[r²SCAN+rVV10] Ti3Nb2(105) surface (space group I4/mmm): surface energy = 2.05 J m⁻²
[r2SCAN] W2CuAl5 (space group P4/mmm): density = 8.15 g/cc, decomposition energy ΔEd (compound minus competing phases) = 30 meV per atom, atomisation energy per atom = 4.90 eV atom⁻¹, density of states at the Fermi level = 0.09 per eV per atom
[r2SCAN] CuHf6N4 (space group R-3m): ΔEf = -1.41 eV atom⁻¹
[r²SCAN+rVV10] SnTe5(100) surface (space group P2/m): surface energy = 0.34 J m⁻²
[PBEsol] Ti3B2 (space group P4/mbm), (100) surface: surface energy = 2.89 J m⁻²
[r2SCAN] TiNiSi-type LaPtSn(101) surface (space group Pnma) (remark: on (101), with the saddle 0.92 eV below the gas): r²SCAN barrier height Eb for dissociative chemisorption of gaseous H2O = 0.00 eV
[r2SCAN] Ti2MoIn (space group Fm-3m): average surface energy γ_avg of the Wulff particle = 2.04 J m⁻², degree of flatness of the equilibrium particle shape = 1, elongation of the equilibrium morphology = 1, equilibrium crystal shape (ECS) sphericity Ψ = 0.97, nanoparticle formation energy (size 5 nm) = 0.071 eV atom⁻¹
[PBEsol] Pt9Ag17As (space group R3m): rigidity modulus = 48 GPa, tensile modulus = 130 GPa
[r²SCAN+U] NaCu(SO4)F (space group C2/c): calculated minimum direct band gap = 2.58 eV
[r²SCAN+rVV10] TiPt8 (space group I4/mmm): net spin moment = 0.00 μ_B/atom
[r2SCAN] UTi3Tc4 (space group Pmmm): cell volume per atom = 15.7 Å^3/atom
[HSE06] Ag3SnTe3 (space group P2_1/c): calculated minimum direct band gap = 0.77 eV, calculated band gap with SOC = 0.55 eV
[HSE06] Li2SnSeS2 (space group Cmc2_1): calculated band gap Eg = 3.17 eV
[r2SCAN] ScMoN2 (space group Pnma): ΔEf = -1.36 eV atom⁻¹
[learned potential, on a structure that it relaxed and DFT didn't] Sc2Fe3Si(0001) surface (space group P6_3/mmc), slab: large: MLIP adsorption energy of COOH at the MLIP-relaxed geometry, without DFT relaxation = -2.73 eV, MLIP adsorption energy of HCOO at the MLIP-relaxed geometry, without DFT relaxation = -3.33 eV, adsorption energy of COOH relative to that of HCOO from a machine-learned interatomic potential (geometry optimized with the potential, not with DFT) = 0.594 eV
[RPBE] Pd16B3(010) surface (space group C2/c): surface energy = 1.18 J m⁻²